DFT results

Calculations on B in Si(001) under −4% strain exposed to Sb at Δμ_Sb = −0.35 eV with our DFT code (LDA) yield a surface energy per unit area of 0.893 J m-2, an average surface stress of -0.547 N/m, a chemical-potential margin to the nearest phase boundary of 0.44 eV and a segregation energy E_seg of 0.676 eV.

With DFT (r2SCAN), we obtain for CoSn-type NiIn a cell volume per atom of 17.0 Å3/atom.

Calculations on the (110) facet of ZrZn2Al in Fm-3m, no. 225 with DFT-PBE (remark: perhaps lowered by a distortion) yield an E_surf of 0.61 J m-2.

With DFT (r2SCAN), we obtain for AgLuS2 in I41md, no. 109 a cell volume per atom of 21.0 Å3/atom.

Calculations on Th7Pt3 in P63mc, no. 186 with r2SCAN+rVV10 yield a mass per unit volume of 13.17 g/cm³, a decomposition energy ΔEd (compound minus competing phases) of -6 meV atom⁻¹, an energy of cohesion of 7.11 eV atom⁻¹ and a total DOS at the Fermi energy of 1.09 per eV per atom.

With r2SCAN+rVV10, we obtain for thallium vanadium sulfide (Tl3VS4) in I-43m, no. 217 a mass per unit volume of 6.23 g/cm³, a decomposition energy ΔEd (compound minus competing phases) of -82 meV atom⁻¹ and an energy of cohesion of 3.76 eV atom⁻¹. When it is measured, the density is 6.24 g/cm³ (cubic).

With DFT (r2SCAN), we obtain for LaVO4 in P21/c a formation enthalpy of -3.28 eV atom⁻¹.

With DFT-PBEsol, we obtain for Tb2TiN2S2 in Cmce a mean surface energy of the equilibrium morphology of 0.62 J m-2, a largest {hkl} Wulff area fraction of 59 %, an equilibrium crystal shape (ECS) flatness of 2.81, a crystal elongation from the Wulff construction of 1, a sphericity Ψ of the equilibrium particle shape of 0.73 and a formation energy of a 5-nanometer particle of -1.818 eV atom⁻¹.

Calculations on cubic GaN, doped with 10^16.2 cm⁻³ Mg and 10^19 cm⁻³ In, grown at 1050 °C with anion share 1 and 10^0 bar of hydrogen with VASP (PBEsol) (remark: hydrogen from H2 or its compound with the anion, whichever gives it the lower chemical potential) yield an acceptor level above the valence band maximum of 0.127 eV.

With r2SCAN+rVV10, we obtain for chalcopyrite GaSb0.5As0.5 a theoretical VBM–CBM gap of 0.69 eV. When GaSb0.5As0.5 (alloy, F-43m) is measured, the band gap is 0.81 eV.

With DFT (r2SCAN), we obtain for K2Na2WO5 in C2/c a theoretical direct band gap of 4.15 eV.

With r2SCAN+rVV10, we obtain for KH4F5 in Cmcm, no. 63 a mass per unit volume of 1.86 g/cm³ and an energy of cohesion of 3.47 eV atom⁻¹. Experiment gives KH4F5 (scheelite type, I41/a) a density of 1.7 g/cm³ (single crystal, X-ray density, single-crystal X-ray diffraction).

Calculations on the (111) facet of C15 NaPt2 in Fd-3m, no. 227 with DFT-PBE yield an E_surf of 1.10 J m-2.

Calculations on Rh(AsF6)F2 in P-1, no. 2 with hybrid DFT (HSE06) yield a theoretical VBM–CBM gap of 3.44 eV.

Calculations on the (0001) facet of KAs4O6I in P6/mmm, no. 191 with band alignment in G0W0 (on r2SCAN's bands) yield a G0W0 ionization potential of the most stable surface of 7.33 eV and an E_vac − E_CBM (G_0W_0) of 2.81 eV.

Calculations on the (110) facet of tetragonal germanium arsenide with r2SCAN+rVV10 yield an E_surf of 0.63 J m-2.